Task: estimate the optB88-vdW//rev-vdW-DF2 result for Br-precovered Mo(110) (6.2 Br per nm²) with adsorbed NH<sub>2</sub>NH (slab cell with a surface area of 1.12 nm²) (remark: the same calculation in rev-vdW-DF2 missed its lab check on clean surfaces).
Answer: formation energy w.r.t. NH<sub>3</sub>(g) + H<sub>2</sub>(g) -0.06 eV and change in E<sub>ads</sub> with respect to the pristine surface (positive = less strongly bound) 0.34 eV

Task: estimate the rev-vdW-DF2 result for Ru(0001) with adsorbed CHCHO (remark: this method missed its lab check).
Answer: formation energy (gas-phase references: CH<sub>4</sub>, H<sub>2</sub>O, H<sub>2</sub>) 1.77 eV